Computed values

[r2SCAN] α′-Ag3In [Pm-3m], structure optimized with r2SCAN: ballistic conductance per area (across the (001) plane) = 0.793 ×10¹⁵ S/m², ballistic conductance per area (across the (110) plane) = 0.844 ×10¹⁵ S/m², ballistic conductance per area (across the (111) plane) = 0.830 ×10¹⁵ S/m²
[r2SCAN + SOC] tetragonal TiPt8 [I4/mmm], structure optimized with r2SCAN: ballistic conductance per area (across the (001) plane) = 0.888 ×10¹⁵ S/m², ballistic conductance per area (across the (100) plane) = 0.804 ×10¹⁵ S/m², ballistic conductance per area (across the (110) plane) = 0.786 ×10¹⁵ S/m², ballistic conductance per area (across the (101) plane) = 0.880 ×10¹⁵ S/m², ballistic conductance per area (across the (111) plane) = 0.870 ×10¹⁵ S/m²
[LAK] LaPt [Cmcm] (remark: not checked against measurements): ballistic conductance per area (across the (001) plane) = 0.794 ×10¹⁵ S/m², ballistic conductance per area (across the (100) plane) = 0.631 ×10¹⁵ S/m², ballistic conductance per area (across the (010) plane) = 0.548 ×10¹⁵ S/m², ballistic conductance per area (across the (110) plane) = 0.641 ×10¹⁵ S/m², ballistic conductance per area (across the (101) plane) = 0.746 ×10¹⁵ S/m², ballistic conductance per area (across the (011) plane) = 0.760 ×10¹⁵ S/m²
[RPBE] Pt7Cu [Fm-3m] (remark: not checked against measurements): ballistic conductance per area (across the (001) plane) = 1.47 ×10¹⁵ S/m², ballistic conductance per area (across the (110) plane) = 1.46 ×10¹⁵ S/m², ballistic conductance per area (across the (111) plane) = 1.38 ×10¹⁵ S/m², ballistic conductance per area (mean over all planes) = 1.47 ×10¹⁵ S/m²
[r2SCAN + SOC] orthorhombic Pd3Te2 [Cmcm], structure optimized with r2SCAN, axes chosen so that b > c > a: ballistic conductance per area (across the (001) plane) = 0.602 ×10¹⁵ S/m², ballistic conductance per area (across the (100) plane) = 0.584 ×10¹⁵ S/m², ballistic conductance per area (across the (010) plane) = 0.395 ×10¹⁵ S/m², ballistic conductance per area (across the (110) plane) = 0.570 ×10¹⁵ S/m², ballistic conductance per area (across the (101) plane) = 0.596 ×10¹⁵ S/m², ballistic conductance per area (across the (011) plane) = 0.580 ×10¹⁵ S/m²
[LAK] γ-ZrH [P42/mmc], r2SCAN structure: ballistic conductance per area (across the (001) plane) = 0.695 ×10¹⁵ S/m², ballistic conductance per area (across the (100) plane) = 0.361 ×10¹⁵ S/m², ballistic conductance per area (across the (110) plane) = 0.365 ×10¹⁵ S/m², ballistic conductance per area (across the (101) plane) = 0.510 ×10¹⁵ S/m², ballistic conductance per area (across the (111) plane) = 0.461 ×10¹⁵ S/m²
[LAK] orthorhombic CaAu [Cmcm], structure optimized with r2SCAN, axes chosen so that b > c > a: ballistic conductance per area (across the (111) plane) = 0.555 ×10¹⁵ S/m²
[LAK] η2-CuAl [C2/m] (remark: not checked against measurements): ballistic conductance per area (across the (001) plane) = 0.614 ×10¹⁵ S/m², ballistic conductance per area (across the (100) plane) = 0.546 ×10¹⁵ S/m², ballistic conductance per area (across the (010) plane) = 0.627 ×10¹⁵ S/m², ballistic conductance per area (across the (110) plane) = 0.625 ×10¹⁵ S/m², ballistic conductance per area (across the (101) plane) = 0.578 ×10¹⁵ S/m², ballistic conductance per area (across the (011) plane) = 0.657 ×10¹⁵ S/m²
[r2SCAN + SOC] cubic LaOs4As12 [Im-3], structure optimized with r2SCAN: ballistic conductance per area (across the (001) plane) = 0.203 ×10¹⁵ S/m², ballistic conductance per area (across the (110) plane) = 0.211 ×10¹⁵ S/m², ballistic conductance per area (across the (111) plane) = 0.217 ×10¹⁵ S/m²
[PBEsol] orthorhombic Sr3Al2Sn2 [Immm], r2SCAN-relaxed structure, a < b < c: ballistic conductance per area (across the (111) plane) = 0.212 ×10¹⁵ S/m²
[PBEsol] orthorhombic LuNiSn [Pnma], r2SCAN-optimized geometry with lattice parameters b < a < c: ballistic conductance per area (across the (001) plane) = 0.344 ×10¹⁵ S/m², ballistic conductance per area (across the (100) plane) = 0.415 ×10¹⁵ S/m², ballistic conductance per area (across the (010) plane) = 0.542 ×10¹⁵ S/m², ballistic conductance per area (across the (110) plane) = 0.504 ×10¹⁵ S/m², ballistic conductance per area (across the (101) plane) = 0.390 ×10¹⁵ S/m², ballistic conductance per area (across the (011) plane) = 0.508 ×10¹⁵ S/m²
[PBEsol] tetragonal Y2Ni2In [P4/mbm], structure optimized with r2SCAN: ballistic conductance per area (across the (001) plane) = 0.508 ×10¹⁵ S/m², ballistic conductance per area (across the (100) plane) = 0.426 ×10¹⁵ S/m², ballistic conductance per area (across the (110) plane) = 0.467 ×10¹⁵ S/m², ballistic conductance per area (across the (101) plane) = 0.526 ×10¹⁵ S/m², ballistic conductance per area (across the (111) plane) = 0.541 ×10¹⁵ S/m²
[LAK] antiperovskite Ni3InN, structure optimized with r2SCAN: ballistic conductance per area (across the (001) plane) = 0.346 ×10¹⁵ S/m², ballistic conductance per area (across the (110) plane) = 0.359 ×10¹⁵ S/m², ballistic conductance per area (across the (111) plane) = 0.369 ×10¹⁵ S/m²
[r2SCAN + SOC] orthorhombic SrAuIn [Pnma], r2SCAN-optimized geometry with lattice parameters b < a < c: ballistic conductance per area (across the (111) plane) = 0.276 ×10¹⁵ S/m²
[LAK] cubic MgCu4In [F-43m] (remark: not checked against measurements): ballistic conductance per area (across the (001) plane) = 0.851 ×10¹⁵ S/m², ballistic conductance per area (across the (110) plane) = 0.897 ×10¹⁵ S/m², ballistic conductance per area (across the (111) plane) = 0.855 ×10¹⁵ S/m², ballistic conductance per area (mean over all planes) = 0.878 ×10¹⁵ S/m²
[r2SCAN + SOC] Lu3Ir2Ge3 [Cmcm], r2SCAN structure, axes a < b < c: ballistic conductance per area (across the (111) plane) = 0.345 ×10¹⁵ S/m²